electron-induced heterolytic cleavage TeCl3 → TeCl2⁺ + Cl⁻ in the gas phase
functional: CCSD(T)//ωB97X-D3(BJ)
remark: not checked against measurements
E_th (thermochemical, 0 K): 6.79 eV

the gas-phase dissociative electron attachment e⁻ + Si(iPr)F3 → SiF3 + iPr⁻
functional: B2GP-PLYP-D3(BJ)//ωB97X-D3(BJ)
remark: not checked against measurements
E_th (thermochemical, 0 K): 4.28 eV